PBEsol + non-self-consistent spin-orbit coupling on rescaled r²SCAN geometries run on W [Im-3m] (remark: not checked against measurements) finished: bulk ballistic conductance per area at 300 K (along [110]) = 0.824 ×10¹⁵ S/m²
PBEsol on rescaled r²SCAN geometries run on Mo2N [I4_1/amd, No. 141] (remark: not checked against measurements) finished: bulk ballistic conductance per area at 300 K (along [1-1-1]) = 0.923 ×10¹⁵ S/m²
PBEsol run on Co [Fm-3m, No. 225] (remark: not checked against measurements) finished: bulk ballistic conductance per area at 300 K (along [110]) = 1.66 ×10¹⁵ S/m²
PBEsol on rescaled r²SCAN geometries run on Au [Fm-3m] (remark: not checked against measurements) finished: bulk ballistic conductance per area at 300 K (along [1-10]) = 0.918 ×10¹⁵ S/m²
PBEsol on rescaled r²SCAN geometries run on TaAs [I41md] (remark: not checked against measurements) finished: bulk ballistic conductance per area at 300 K (along [11-1]) = 0.0249 ×10¹⁵ S/m²
r2SCAN run on AlRh [Pm-3m, No. 221] (remark: not checked against measurements) finished: bulk ballistic conductance per area at 300 K (along [1-10]) = 0.412 ×10¹⁵ S/m²
r2SCAN run on MoP [P-6m2, No. 187] (remark: not checked against measurements) finished: bulk ballistic conductance per area at 300 K (along [11-20]) = 0.600 ×10¹⁵ S/m²
r2SCAN run on WC [P-6m2] (remark: not checked against measurements) finished: bulk ballistic conductance per area at 300 K (along [0001]) = 0.221 ×10¹⁵ S/m²
PBEsol on rescaled r²SCAN geometries run on Ru [P63/mmc] (remark: not checked against measurements) finished: bulk ballistic conductance per area at 300 K (along [1-100]) = 1.42 ×10¹⁵ S/m²
r2SCAN run on TiN [Fm-3m, No. 225] (remark: not checked against measurements) finished: bulk ballistic conductance per area at 300 K (along [10-1]) = 1.26 ×10¹⁵ S/m²
PBEsol on rescaled r²SCAN geometries run on TiAl [P4/mmm], indices of the four-atom cell (remark: not checked against measurements) finished: bulk ballistic conductance per area at 300 K (along [100]) = 0.895 ×10¹⁵ S/m²
r2SCAN run on Al [Fm-3m] (remark: not checked against measurements) finished: bulk ballistic conductance per area at 300 K (along [110]) = 1.37 ×10¹⁵ S/m²